4H-carborundum (P63mc, no. 186), F dopant on a C site complexed with a P dopant on a Si site, in its lowest form at each charge by hybrid DFT (HSE06) (remark: not checked against measurements) => transition level above valence band (+1/0) 2.46 eV, pressure coefficient of the transition level's height above the valence band (+1/0) -1 meV/GPa, pressure coefficient of the transition level's depth below the conduction band (+1/0) 3 meV/GPa
m-hafnium(IV) oxide, Cu dopant on a Hf site, net spin 2 μB at charge -1 and 1 μB at charge -2, in a metastable form at charge -2 by DFT (r2SCAN) (remark: the spin is unsure; this method missed its lab check) => transition level above valence band (-1/-2) 1.54 eV, transition level below conduction band (-1/-2) 3.04 eV
rhombohedral germanium(II) telluride, K dopant on a Ge site by HSE06 + a hydrogenic model with r2SCAN's band mass (remark: spin-orbit coupling matters here, and is left out; this method missed its lab check) => transition level above valence band (0/-1) 0.00 eV, transition level below conduction band (0/-1) 0.73 eV
cubic aluminium arsenide, C dopant on an As site complexed with a vacant As site, in its lowest form at each charge by DD-r2SCAN (remark: the pair may not be bound; not checked against measurements) => transition level above valence band (0/-2) 1.82 eV, pressure coefficient of the transition level's height above the valence band (0/-2) -28 meV/GPa, pressure coefficient of the transition level's depth below the conduction band (0/-2) 10 meV/GPa